With r2SCAN, we obtain for Ni2NbGa(11-22) (P63/mmc) a specific surface energy of 2.49 J m⁻².

Calculations on V8Rh (I4/mmm) with r2SCAN yield an E_f of -0.19 eV atom⁻¹.

In the lab, CeS (phase not stated) shows a work function of 3.66 eV (1500 K, thermionic emission). Calculations on NaCl-type cerium monosulfide(1 0 0) with r2SCAN yield a work function of 2.15 eV.

With HSE06 with spin-orbit coupling where it matters, at 300 K, we obtain for Sr2Zn3As2O2 (I4/mmm) a density of states effective mass of holes calculated with the HSE06 hybrid functional of 0.78 m0.

With r2SCAN, we obtain for Sr2MnSbO6 (I4/m) (remark: the magnetic order is undecided) a maximum local moment m_max of 3.26 Bohr magnetons, a magnetization of 0.37 T and an energy advantage of parallel spin alignment over the best alternative arrangement of 3 meV per magnetic atom.

With r2SCAN+U, we obtain for Cu2MgO4 (I41/amd) an E_f of -1.23 eV atom⁻¹.

Calculations on PbTi2O6 (C2/m) with r2SCAN yield a ρ_calc of 6.10 g/cm³, a ΔE vs. competing phases of 17 meV per atom and a cohesive energy E_c of 5.77 eV atom⁻¹.

Calculations on Er4Ni3Ga (Pmm2) with r2SCAN (remark: 4f moments left out) yield a net magnetization of 0.00 Bohr magnetons per atom.